magnesium cadmium zinc selenide (Mg₂CdZn₃Se₆) (P31m, trigonal)
functional: HSE06
remark: doubtful: it includes the strain energy of another functional's geometry
mixing energy relative to MgZnSe₂ and CdZnSe₂ in the P3m1 structure: -0.585 meV/atom